Simulation summary

At the RPBE//rev-vdW-DF2 level, the elementary step Ir(CH2CHCH2)3* + O* → Ir(CH2CHCH2)2(CH2CCH2)* + OH* on Ir(211) (remark: a much lower path may exist) shows an activation energy relative to the separately adsorbed reactants of 2.88 eV.
According to HSE06 at r2SCAN's lattice, the (H_i + Hf_Al) complex in alpha-alumina in R-3c (charge -2, C1 symmetry) has a length of the defect's H-Al bond of 1.639 Å.
According to PBEsol, the band of the Si-H stretch of SiH bonded to C and two Si (one mode per cell) at the reacting site after the step Si2H6(g) → Si2H5* + H* (at the two atoms of one dimer (bare Si and bare C)) on clean Si(001)-2×1 (2.4 nm² cell) (remark: the product may have lower forms) has a mean length of the bonds involved in the stretch of 1.509 Å.
At the LAK level, Ir3MgSi7 in R-3c (r2SCAN structure) shows an average Fermi velocity of 4.31 ×10⁵ m/s.
According to detailed balance with unit sticking on r2SCAN+rVV10//rev-vdW-DF2, adsorbed CH3NCH2 on Si-terminated TaSi2(10-12) (remark: the same calculation in rev-vdW-DF2 missed its lab check on binding energies) has a log10 of the thermal desorption rate constant k_des in s⁻¹ at 200 °C of -3.1, a log10 of the thermal desorption rate constant k_des in s⁻¹ at 300 °C of 0.6 and a log10 of the thermal desorption rate constant k_des in s⁻¹ at 400 °C of 3.2.
At the rev-vdW-DF2 level, an atomic Ru adlayer on ruthenium (10-15) (1.35 nm² cell) (remark: not checked against measurements) shows an average formation energy per adsorbate at a coverage of 0.7 nm⁻², relative to bulk Ru of 0.42 eV, an average formation energy per adsorbate at a coverage of 5.9 nm⁻², relative to bulk Ru of 0.04 eV, an average formation energy per adsorbate at a coverage of 8.9 nm⁻², relative to bulk Ru of 0.03 eV and an average formation energy per adsorbate at a coverage of 17.7 nm⁻², relative to bulk Ru of 0.03 eV.
At the LAK on r2SCAN geometries level, an O atom (bonded to 2 Ga and 1 Zn; to 1 In, 2 Ga and 1 Zn without the defect; 3.25 Å from the defect) at an O vacancy holding two H (charge +2; as one H on metal and a hydroxyl; the missing O was bonded to 2 Ga and 1 Zn; nearest metals Ga at 1.8 Å, Ga at 1.9 Å, Zn at 2.5 Å, Zn at 3.9 Å and Ga at 3.9 Å) in amorphous InGaZnO4 (remark: such values missed their lab check; a learned potential made the glass) shows a NQCC C_Q for ¹⁷O of 3.46 MHz.
According to r2SCAN, silver diffusion by exchange with a vacancy in Ti2N (dititanium nitride) in P42/mnm (on Ti's site, paired with a vacancy of Ti) has an Ag magnetic moment at the saddle point of 0.0 μ_B, a relaxation volume at the saddle point of 1.8 Å3, a d_min(Ag-N) at the TS of 2.20 Å and a d_min(Ag-Ti) at the TS of 2.69 Å.
According to RPBE//rev-vdW-DF2, adsorbed SiH4 on Rh(111) with preadsorbed Si at 9.9 atoms/nm² (1.01 nm² cell) (remark: the same calculation in rev-vdW-DF2 missed its lab check on clean surfaces) has an E_ad (negative = bound) of 0.13 eV.
According to r2SCAN+rVV10, a surface Si atom (bonded to 4 Ni, and to C of the adsorbate; 0.2 Å above the adsorbate-free surface's top heavy atom) beside reacted CF2 (split into CF (on Ni and Si) and F (on Si)) on clean NiSi(010) slab (Miller indices referred to the Pnma cell with b shortest) (coverage 0.89 per nm²) (remark: the thin slab distorts; the surface is metastable, as it has a lower form; other products may be lower) has a minimum bond distance r_min(Si–Ni) of 2.25 Å, a distance from Si to its farthest bonded Ni neighbor of 2.55 Å and a surface–adsorbate Si–C bond length of 1.87 Å.
At the ωB97X-D3(BJ) level, gaseous Zn(vinyl)2 (name: divinylzinc) shows a Zn–C distance (center to ligand) of 1.926 Å and an angle between two Zn–C bonds of 179 °.
According to r2SCAN+rVV10//rev-vdW-DF2, CH3CHNCH3 adsorbed on Si-terminated MnP-type RhSi(011) (axes b < a < c) (remark: the same calculation in rev-vdW-DF2 missed its lab check) has an E_ad (negative = bound) of -1.77 eV and a ΔE_f (vs. CH4(g), NH3(g), H2(g)) of 2.13 eV.
At the r2SCAN with HSE06 band edges level, the Bi_C defect in C (carbon) in Fd-3m (remark: not converged with the cell's size; this method missed its lab check on levels) shows a zero-phonon line for hole capture in charge state 0 of 4.38 eV, a reorganization energy for hole capture by the q = 0 defect of 0.21 eV, an avg. phonon energy (h⁺ capture at q = 0) of 135 meV, a S (Huang–Rhys, lower bound) for h⁺ capture at q = 0 of 1.5, a classical nonradiative hole-trapping barrier (defect charge 0 before capture) of 21.28 eV and an emission bandwidth at 300 K for hole capture by a center of charge 0 of 0.39 eV.
At the ωB97M-V/C-PCM//B3LYP-D4 level, the aqueous cleavage of the Ge-Ge bond of GeH(GeH3)(OH)-GeH3 (a cluster model of germanium) by HF2⁻ (3 further explicit waters, etchant at 1 mol/L, direct path with no adduct) (remark: this method missed its lab check; the change with temperature is unreliable; ωB97M-V's barriers for Ge and SiGe are far above those from measured etch rates) shows a log10 of the Eyring rate constant per bond (s⁻¹) at 80 °C and 1 M etchant of -6.6.
According to r2SCAN, Zr at the Σ11 (113)[1-10] symmetric tilt grain boundary in fcc Cu (one solute atom per 0.85 nm²) (remark: this method missed its lab check) has a minimum segregation energy over all sites, relative to a substitutional site in bulk Cu (negative if bound) of -0.45 eV.
According to harmonic transition-state theory on optB88-vdW//rev-vdW-DF2, SiH2I_ads → SiHI_ads + H_ads on silicon-terminated NiSi2(111) (remark: the same calculation in rev-vdW-DF2 missed its lab check on barriers) has a log10(k_f/s⁻¹) at 200 °C of 4.5, a log10(k_f/s⁻¹) at 300 °C of 5.8, a log10(k_f/s⁻¹) at 400 °C of 6.7 and a log10 k_b (s⁻¹ per site, unit coverages) at 300 °C of 7.4.
At the HSE06 level, the (H_i + Vac_N) complex in wurtzite gallium nitride in P63mc (charge +1, spin 1/2, about Cs symmetry, nucleus: N with 4 Ga at 1.90 to 1.96 Å, 3.89 Å from the atom with the most spin, mean of 2 alike) (remark: this charge is never the stable one) shows an isotropic part of the nitrogen-14 hyperfine tensor of 3.49 MHz, an axial part b of the ¹⁴N hyperfine interaction (A∥ = a_iso + 2b) of 0.34 MHz, a C_Q(¹⁴N) of 0.23 MHz, an EFG asymmetry (V_xx − V_yy)/V_zz of 0.37, an atomic spin population (Voronoi partitioning) of 0.006 electrons and a site-projected net spin of s character (PAW sphere) of 0.001 electrons.
According to r2SCAN with semicore states, a Ga atom (bonded to 4 O at 1.80 to 1.89 Å) (the higher in coupling of 2 such) in amorphous Ga-Zn-O with Ga:Zn = 5:1 (defect-free, quenched sample 2) (remark: such values missed their lab check; a learned potential made the glass) has a nuclear quadrupole coupling constant C_Q of ⁷¹Ga of -16.3 MHz.
According to ωB97X-D3(BJ), gaseous GeH3(NEtMe) (name: (ethylmethylamino)germane) has a net Hirshfeld charge on the Ge atom of 0.33 e, a Hirshfeld charge of the least positive terminal H on the central Ge of -0.08 e, a highest Hirshfeld charge on a terminal H atom bonded to the central Ge of -0.06 e and a net Hirshfeld charge on the ethylmethylamide ligand of -0.13 e.
According to rev-vdW-DF2, solid Co2Sn2(Me)6(C2)(CO)6 (C2 has SMILES [C-]#[C-]) (molecular crystal, space group P-1, 2 formula units per primitive cell) (remark: this method missed its lab check on differences between like compounds; this functional's sublimation energies depend on the pseudopotentials) has a static-lattice sublimation energy of 122.7 kJ/mol, a sublimation enthalpy at 298 K from the static energy with a −2RT correction of 117.8 kJ/mol, an E_coh (relative to isolated molecules at the in-crystal geometry) of 132.4 kJ/mol and an energy change on relaxing an isolated molecule from its crystal geometry of -9.7 kJ/mol.
According to DD-PBE0 on HSE06 geometries, a vanadium substitutional on silicon in α-quartz silica (charge -1, spin 1, about C2 symmetry, nucleus: Si with 4 O at 1.58 to 1.63 Å, 3.16 Å from the atom with the most spin, mean of 2 alike, the lower in isotropic coupling's size of 2 such) (remark: the isotropic part lacks core polarization) has a ²⁹Si isotropic hyperfine coupling constant of -4.74 MHz and an axial component b of the ²⁹Si hyperfine tensor (A∥ = a + 2b) of -0.74 MHz.
According to r2SCAN+rVV10, a free-standing (101) film of 5 cation layers cut from tetragonal (P42/nmc) ZrO2 (indexed on a 3.6 × 3.6 × 5.2 Å cell, with 4 H2O taken up on each face per 45 Å² cell) (remark: not checked against measurements; sensitive to the arrangement of H; the k-mesh can miss a band edge) has an EA (bulk band edge, mean of both faces) of 1.28 eV.
At the scalar-relativistic r2SCAN level, a pair of neutral Rh and Hf atoms in vacuum (lowest electronic state found, classical scattering by the repulsive part of the potential, Hf striking Rh at rest, by laboratory energy) (remark: not checked against measurements) shows a nuclear stopping cross-section ε_n at an incident energy of 273 eV of 590 eV Å², a nuclear stopping cross-section ε_n at an incident energy of 820 eV of 1210 eV Å², a nuclear stopping cross-section ε_n at an incident energy of 2735 eV of 2420 eV Å² and a nuclear stopping cross-section ε_n at an incident energy of 8204 eV of 4120 eV Å².
According to HISS, Ta on Hf's site in HfO2 in Pca21 (net spin 0 μB at charge +1 and 1 μB at charge 0) (remark: such values missed their lab check) has a vertical emission energy for radiative capture of an electron by the defect in charge state +1 of 0.79 eV, an E_abs for electron photoemission to the conduction band from q = 0 (vertical) of 2.84 eV, a vertical luminescence energy for valence-band hole capture, initial defect charge 0 of 4.13 eV and a vertical excitation energy from the VBM to the defect level, initial charge state +1 of 6.18 eV.